Computed values

We ran r2SCAN+U on Tl$_{3}$Zn$_{2}$VF$_{9}$ [#164] and found that its volume is 14.2 Å³ per atom.
When CeIn2GaBr6 [P21/c] is calculated with r2SCAN+U, the volume is 35.5 Å³ per atom.
We ran r2SCAN meta-GGA on MgNb$_{3}$Ir$_{4}$ [#123] and found that its volume is 15.7 Å³ per atom.
We ran r2SCAN+U+rVV10 on Tl$_{2}$CrUCl$_{8}$ [#2] and found that its volume is 29.0 Å³ per atom.
When TaNbS [#129] is calculated with r2SCAN meta-GGA, the volume is 17.3 Å³ per atom.
When KTl$_{2}$RhBr$_{6}$ [#14] is calculated with r2SCAN+rVV10, the volume is 30.9 Å³ per atom.
We ran r2SCAN meta-GGA on Na$_{2}$As$_{3}$ [#69] and found that its volume is 24.6 Å³ per atom.
We ran r2SCAN meta-GGA on NaBaBS3 [C2/m] and found that its volume is 23.1 Å³ per atom.